Computed values

We ran r²SCAN+rVV10 on Co6La2Ca3 (space group R-3m) and found that its ΔHf is 0.05 eV per atom.
We ran r2SCAN meta-GGA on Bi3YO6 (space group I-42m) and found that its mass per unit volume is 7.95 g cm⁻³, its formation energy ΔEcp relative to the most competing phases is 15 meV atom⁻¹ and its cohesive energy of the solid is 4.73 eV per atom.
When Ca4SH8O7 (space group P3m1) is calculated with r²SCAN+rVV10, the ΔHf is -1.91 eV per atom.
When Ag35La (space group P4/mmm) is calculated with r2SCAN meta-GGA, the ΔHf is 0.01 eV per atom.
When W2TaAl2LiN6 (space group Cmc2_1) is calculated with r2SCAN meta-GGA, the calculated energy gap is 0.67 eV.
We ran RPBE on the (10-11) face of Ag12Pd3Mg2Ba2 (space group R-3m) and found that its oxygen adsorption energy calculated with the RPBE functional is -0.34 eV, its E_ads of CO (RPBE) is -0.94 eV and its O adsorption energy minus CO adsorption energy (RPBE) is 0.60 eV.
When LiVO3·H2O (space group P1) is calculated with HSE06 hybrid DFT, the calculated energy gap is 4.12 eV.
When Cd2Re3Ti5 (space group P4mm) is calculated with r²SCAN+rVV10, the mass per unit volume is 10.32 g cm⁻³, the formation energy ΔEcp relative to the most competing phases is 26 meV atom⁻¹, the cohesive energy of the solid is 5.42 eV per atom and the total density of states (TDOS) at EF is 0.46 per eV per atom.
When VMoO5 (space group Pnma) is calculated with r²SCAN+U, the mass per unit volume is 3.66 g cm⁻³ and the formation energy ΔEcp relative to the most competing phases is 48 meV atom⁻¹.
When ReNb4 (space group I4/m) is calculated with r2SCAN meta-GGA, the ΔHf is -0.18 eV per atom.
When InBiF8 (space group C2/m) is calculated with HSE06+D3, the ΔHf is -2.12 eV per atom.
When V2TiN3 (space group Immm) is calculated with r2SCAN meta-GGA, the mass per unit volume is 5.78 g cm⁻³, the formation energy ΔEcp relative to the most competing phases is 52 meV atom⁻¹, the cohesive energy of the solid is 6.23 eV per atom and the total density of states (TDOS) at EF is 0.33 per eV per atom.
When Po4O4(SeO3)(TeO3)3 (space group P1) (carriers: electrons) is calculated with HSE06 hybrid DFT, the smallest principal electron effective mass (HSE06) is 0.42 m₀, the effective mass m* of electrons along the axis of largest mass from the HSE06 hybrid functional is 1.29 m₀, the assured m*_DOS,e (HSE06) is 0.70 m₀, the n-type Fermi surface complexity factor Nv*K* from HSE06 is 1.1, the assured HSE06 conduction-band complexity factor is 1.1 and the HSE06 minimum direct CB1–CB2 splitting near the CBM is 0.43 eV.
When NiIrGe2 (space group Pmn21) is calculated with r²SCAN+rVV10, the magnetic moment per atom is 0.00 μB/atom.
When Y3KO4F2 (space group P-3m1) is calculated with r²SCAN+rVV10, the compression modulus is 91 GPa.
We ran r2SCAN meta-GGA on the (110) face of Cu2La2SrO7 (space group I4mm) and found that its specific surface energy is 1.19 J/m2.